- β-Si3N4(0001) with 6.0 NH2 and 6.0 NH per nm², then modified (NH2 replaced by F: 0.7 per nm²), recoil ejection of SiF from the surface, 1.50 nm² cell, 0 K, initial velocity along the outward normal given to the whole SiF unit, which is anchored by 3 Si-N bonds and whose Si sits 2.32 Å below the top atom: r2SCAN molecular dynamics (remark: not checked against measurements) estimated outward kinetic energy of the ejected SiF after a recoil of 21.81 eV 0.31 eV, estimated outward kinetic energy of the ejected SiF after a recoil of 23.41 eV 3.29 eV